Computed values

CdBe4S3Se2 (space group R3m), (11-20) surface, 7.2 Å film
functional: r²SCAN+D4
electron affinity: 3.12 eV

MgLiP (space group P-62m), (10-10) surface plane, 17.0 Å thick film
functional: DFT (PBE)
electron affinity: 3.36 eV

Mo3S4SeTe (space group Cm), sheet, N = 2 layers
functional: PBE+D3(BJ)
remark: doubtful
electron affinity: 3.67 eV

r-BN, sheet, 1-layer slab
functional: r²SCAN+rVV10
electron affinity: 0.87 eV
experimental value: BN (cubic, F-43m): electron affinity -0.3 eV

In2GaAsSb2 (space group P3m1), (11-20) surface, 8.8 Å film
functional: DFT (PBEsol)
electron affinity: 3.97 eV

BiSbS3 (space group Cm), sheet, N = 3 layers
functional: PBE+D3
remark: doubtful
electron affinity: 5.48 eV

PbSe, (001) film, approximately 9 Å thick
functional: WC
electron affinity: 3.79 eV

SrCa2F6, (110) film, thickness ≈ 10 Å, indexed as {111} in the underlying cubic cell, Br substituted for the outermost F
functional: PBE0@PBE
electron affinity: 2.61 eV

MgBr2, sheet
functional: DFT-LDA
electron affinity: 2.64 eV

GeSb2Te4 (space group R3m), sheet, 1-layer slab
functional: DFT-LDA
remark: doubtful
electron affinity: 3.64 eV

theta-Al2O3 (space group C2/m), (100) surface plane, 17.4 Å thick film
functional: DFT (PBE)
electron affinity: 2.63 eV
experimental value: Al2O3 (amorphous): electron affinity 3 eV

Cs2S3 (space group Cmc21), (100) surface plane, 7.6 Å thick film
functional: DFT (PBEsol)
electron affinity: 2.56 eV

SnSSe (space group P3m1), sheet, 1-layer slab
functional: rev-vdW-DF2
remark: doubtful
electron affinity: 5.59 eV

GeBiSbTe4 (space group R3m), sheet, N = 2 layers
functional: rev-vdW-DF2
remark: doubtful
electron affinity: 4.35 eV

SnGeTe2 (space group Cm), (010) surface plane, 8.6 Å thick film
functional: HSE06@PBE
electron affinity: 3.80 eV

HfSSe (space group P3m1), sheet, N = 4 layers
functional: PBE+D3(BJ)
remark: doubtful
electron affinity: 5.08 eV

MgZnSe2 (space group R-3m), (10-10) surface plane, 4.4 Å thick film
functional: HSEsol
electron affinity: 4.13 eV

Mg4ZnO5, (100) film, thickness ≈ 13 Å, indexed as {211} in the underlying cubic cell, Ca substituted for the outermost Mg
functional: PBE+D3(BJ)
electron affinity: 2.48 eV

LaYO3 (space group C2/m), (001) surface plane, 11.4 Å thick film
functional: HSE06 hybrid DFT
electron affinity: 1.13 eV

Cd3HgZnTe5 (space group Cm), (010) surface plane, 4.5 Å thick film
functional: PBE0@PBE
electron affinity: 2.81 eV

Ga2TeSe (space group R3m), sheet, N = 3 layers
functional: DFT-LDA
remark: doubtful
electron affinity: 4.07 eV

SiO2 (space group P21), (100) surface, 13.1 Å film
functional: DFT (PBEsol)
electron affinity: 4.75 eV
experimental value: SiO2 (amorphous): electron affinity 0.9 eV (298 K)

LiAlS2 (space group P3m1), (11-20) surface plane, 5.6 Å thick film
functional: PBEsol+D3
electron affinity: 3.32 eV

PbHgSeTe (space group P63mc), sheet, N = 2 layers
functional: PBE+D3(BJ)
remark: doubtful
electron affinity: 5.46 eV